Simulation summary

When Ba₂CaS₃ (space group P-3m1) is calculated with RPA@r²SCAN, the E_f is -2.47 eV atom⁻¹.
We ran DFT-LDA on PtCo₂Ni₂Al₅ (space group R3m) (remark: doubtful: it includes the strain energy of another functional's geometry) and found that its E_f is -0.72 eV atom⁻¹.
When Mg2Sn5ZnO8 (space group P4mm) is calculated with rev-vdW-DF2, the E_f is -1.67 eV atom⁻¹.
When Cu₉Cd₂Ge (space group P4/mmm) is calculated with r²SCAN+SOC, the E_f is 0.05 eV atom⁻¹.
When WTi₂S₂Se₄ (space group P3m1) is calculated with SOGGA (remark: doubtful: it includes the strain energy of another functional's geometry), the E_f is -0.91 eV atom⁻¹.
When ordered CdS₀.₇₅Te₀.₂₅ (space group Pm) is calculated with DFT-LDA (remark: doubtful: it includes the strain energy of another functional's geometry), the E_f is -0.57 eV atom⁻¹.
We ran r²SCAN on SrMoNO2 (space group P4/mmm) and found that its E_f is -2.10 eV atom⁻¹.
We ran HSE on SrSc₂HfO₆ (space group R-3) and found that its E_f is -3.51 eV atom⁻¹.
We ran HSE on MgLi₅Mn₃Ni₃ (space group Imm2) and found that its E_f is 0.13 eV atom⁻¹.
We ran r²SCAN+rVV10 on HfPdCo (space group I4mm) and found that its E_f is -0.42 eV atom⁻¹.
We ran rVV10 on GeSi₈C (space group R3m) (remark: doubtful: it includes the strain energy of another functional's geometry) and found that its E_f is 0.21 eV atom⁻¹.
We ran PET-MAD-S 1.6 (machine-learned potential) on TiZnBi (space group I4/mmm) and found that its E_f is -0.24 eV atom⁻¹.
When Mg₂TeSO₈ (space group P-4m2) is calculated with SevenNet-l3i5 (machine-learned potential), the E_f is -1.63 eV atom⁻¹.
When V₁₁Ir (space group Immm) is calculated with HSE, the E_f is -0.24 eV atom⁻¹.
When MnCdAl₂ (space group I4/mmm) is calculated with HSE (remark: doubtful: it includes the strain energy of another functional's geometry), the E_f is 0.08 eV atom⁻¹.
When PtTi₂Se₂Te₄ (space group P-6m2) is calculated with rev-vdW-DF2, the E_f is -0.38 eV atom⁻¹.